Simulation summary

| Crystal | Symmetry | Theory | Net moment [μB per atom] |
|---|---|---|---|
| Mn₅Ta | P6̄2m, no. 189 | hybrid DFT (HSE06) | 3.0 |
| Nb₂TaVPb₄Sb₄ | I4mm, no. 107 | DFT-PBEsol | 0.1 |